Simulation summary

| Compound | Space group | Method | Remark | Mixing energy relative to Mg₄Ag₆InHg and Mg₄Au₆InHg in the P2/m structure [meV/atom] |
|---|---|---|---|---|
| Mg4Ag2Au4InHg | P2/m | rev-vdW-DF2 | doubtful: it includes the strain energy of another functional's geometry | -37.62 |